Simulation summary

When tetragonal MgLa$_{2}$SiO$_{6}$ in I4/m, tetragonal (+2.4% biaxial strain in the (001) plane) is calculated with HSE06, the calculated band gap is 5.16 eV.